First-principles data

[r²SCAN] RbNiBiF6 [Imma, No. 74]: calculated lowest unoccupied minus highest occupied band energy on the Brillouin-zone sampling grid (can exceed the band gap, 0 if smaller than 0.1 eV) = 3.16 eV
[r²SCAN] Cr3FeO6 [Cmc2_1, No. 36]: calculated lowest unoccupied minus highest occupied band energy on the Brillouin-zone sampling grid (can exceed the band gap, 0 if smaller than 0.1 eV) = 0.88 eV
[GGA-PBE] Ni3PbSn [R-3m, No. 166]: calculated lowest unoccupied minus highest occupied band energy on the Brillouin-zone sampling grid (can exceed the band gap, 0 if smaller than 0.1 eV) = 0.00 eV
[PBE+U] SrNi2Bi2O8 [R-3, No. 148]: calculated lowest unoccupied minus highest occupied band energy on the Brillouin-zone sampling grid (can exceed the band gap, 0 if smaller than 0.1 eV) = 0.28 eV
[GGA-PBE] Sr2V2Ir4Ge3 [Cmcm, No. 63]: calculated lowest unoccupied minus highest occupied band energy on the Brillouin-zone sampling grid (can exceed the band gap, 0 if smaller than 0.1 eV) = 0.00 eV
[PBE+U] LiNiOF [P4/nmm]: calculated lowest unoccupied minus highest occupied band energy on the Brillouin-zone sampling grid (can exceed the band gap, 0 if smaller than 0.1 eV) = 2.64 eV
[r²SCAN] Pb5ZrMn4O15 [Pmm2, No. 25]: calculated lowest unoccupied minus highest occupied band energy on the Brillouin-zone sampling grid (can exceed the band gap, 0 if smaller than 0.1 eV) = 0.00 eV
[r²SCAN] YCrO3 [Pnma]: calculated lowest unoccupied minus highest occupied band energy on the Brillouin-zone sampling grid (can exceed the band gap, 0 if smaller than 0.1 eV) = 2.43 eV
[GGA-PBE] La2Ni2ZnB2 [C2/c, No. 15]: calculated lowest unoccupied minus highest occupied band energy on the Brillouin-zone sampling grid (can exceed the band gap, 0 if smaller than 0.1 eV) = 0.00 eV
[PBE+U] CuCoNiO4 [Pnma, No. 62]: calculated lowest unoccupied minus highest occupied band energy on the Brillouin-zone sampling grid (can exceed the band gap, 0 if smaller than 0.1 eV) = 0.00 eV
[GGA-PBE] Sc2PtNi2Si2 [Pbam, No. 55]: calculated lowest unoccupied minus highest occupied band energy on the Brillouin-zone sampling grid (can exceed the band gap, 0 if smaller than 0.1 eV) = 0.00 eV
[PBE+U] Cd3FeCoO6 [R-3c, No. 167]: calculated lowest unoccupied minus highest occupied band energy on the Brillouin-zone sampling grid (can exceed the band gap, 0 if smaller than 0.1 eV) = 0.74 eV
[PBE+U] Cu3Mn2SbO6 [C2/m, No. 12]: calculated lowest unoccupied minus highest occupied band energy on the Brillouin-zone sampling grid (can exceed the band gap, 0 if smaller than 0.1 eV) = 0.63 eV
[GGA-PBE] Mn5Ir4Pd11B [P4/mmm, No. 123]: calculated lowest unoccupied minus highest occupied band energy on the Brillouin-zone sampling grid (can exceed the band gap, 0 if smaller than 0.1 eV) = 0.00 eV
[PBE+U] K2V2Sb2O7 [P-3m1, No. 164]: calculated lowest unoccupied minus highest occupied band energy on the Brillouin-zone sampling grid (can exceed the band gap, 0 if smaller than 0.1 eV) = 1.81 eV
[r²SCAN] BiCo7O12 [Im-3]: calculated lowest unoccupied minus highest occupied band energy on the Brillouin-zone sampling grid (can exceed the band gap, 0 if smaller than 0.1 eV) = 0.56 eV
[r²SCAN] K5Co2FeO6 [I-42d, No. 122]: calculated lowest unoccupied minus highest occupied band energy on the Brillouin-zone sampling grid (can exceed the band gap, 0 if smaller than 0.1 eV) = 1.29 eV
[r²SCAN] BaInCrO4 [P-6, No. 174]: calculated lowest unoccupied minus highest occupied band energy on the Brillouin-zone sampling grid (can exceed the band gap, 0 if smaller than 0.1 eV) = 2.05 eV
[r²SCAN] Ag3Cr2NiO6 [C2/m]: calculated lowest unoccupied minus highest occupied band energy on the Brillouin-zone sampling grid (can exceed the band gap, 0 if smaller than 0.1 eV) = 0.00 eV
[r²SCAN] AgCdFeF6 [P321, No. 150]: calculated lowest unoccupied minus highest occupied band energy on the Brillouin-zone sampling grid (can exceed the band gap, 0 if smaller than 0.1 eV) = 1.12 eV
[PBE+U] Mn6MoO12 [R-3, No. 148]: calculated lowest unoccupied minus highest occupied band energy on the Brillouin-zone sampling grid (can exceed the band gap, 0 if smaller than 0.1 eV) = 0.13 eV
[PBE+U] V7MnO12 [R-3, No. 148]: calculated lowest unoccupied minus highest occupied band energy on the Brillouin-zone sampling grid (can exceed the band gap, 0 if smaller than 0.1 eV) = 0.00 eV
[r²SCAN] SrCoNiF7 [C2]: calculated lowest unoccupied minus highest occupied band energy on the Brillouin-zone sampling grid (can exceed the band gap, 0 if smaller than 0.1 eV) = 0.39 eV
[PBE+U] LiLa4CrO8 [Cmmm, No. 65]: calculated lowest unoccupied minus highest occupied band energy on the Brillouin-zone sampling grid (can exceed the band gap, 0 if smaller than 0.1 eV) = 1.95 eV
[PBE+U] CaFe3Mn4O12 [R-3, No. 148]: calculated lowest unoccupied minus highest occupied band energy on the Brillouin-zone sampling grid (can exceed the band gap, 0 if smaller than 0.1 eV) = 0.20 eV
[GGA-PBE] HoCoSi [Pnma] (remark: 4f levels left out): calculated lowest unoccupied minus highest occupied band energy on the Brillouin-zone sampling grid (can exceed the band gap, 0 if smaller than 0.1 eV) = 0.00 eV
[PBE+U] Mn2SbPO6 [Cmcm, No. 63]: calculated lowest unoccupied minus highest occupied band energy on the Brillouin-zone sampling grid (can exceed the band gap, 0 if smaller than 0.1 eV) = 2.68 eV
[GGA-PBE] TbFe4Cd [P6_3/mmc, No. 194] (remark: 4f levels left out): calculated lowest unoccupied minus highest occupied band energy on the Brillouin-zone sampling grid (can exceed the band gap, 0 if smaller than 0.1 eV) = 0.00 eV
[PBE+U] EuNi4Si2 [Pnma, No. 62]: calculated lowest unoccupied minus highest occupied band energy on the Brillouin-zone sampling grid (can exceed the band gap, 0 if smaller than 0.1 eV) = 0.00 eV
[GGA-PBE] TmMn6S8 [P1] (remark: 4f levels left out): calculated lowest unoccupied minus highest occupied band energy on the Brillouin-zone sampling grid (can exceed the band gap, 0 if smaller than 0.1 eV) = 0.00 eV
[GGA-PBE] TaWCr3Fe [P-3m1, No. 164]: calculated lowest unoccupied minus highest occupied band energy on the Brillouin-zone sampling grid (can exceed the band gap, 0 if smaller than 0.1 eV) = 0.00 eV
[PBE+U] Pb2Mn3O8 [R-3m, No. 166]: calculated lowest unoccupied minus highest occupied band energy on the Brillouin-zone sampling grid (can exceed the band gap, 0 if smaller than 0.1 eV) = 1.03 eV